Calculated properties

Q: What does the Wannier-Mott model (on r2SCAN's masses and permittivity) give for YGaS₂ (R3m) (remark: by the Wannier-Mott model)?
A: The theoretical Eb of the optical-gap exciton is 0.12 eV.

Q: What does the Wannier-Mott model (on r2SCAN's masses and permittivity) give for Tl₃(BH₄)Br₂ (P3m1) (remark: by the Wannier-Mott model)?
A: The theoretical Eb of the optical-gap exciton is 0.17 eV.

Q: What does the Wannier-Mott model (on r2SCAN's masses and permittivity) give for CaAl₂Se₄ (Cccm) (remark: by the Wannier-Mott model)?
A: The theoretical Eb of the optical-gap exciton is 0.14 eV.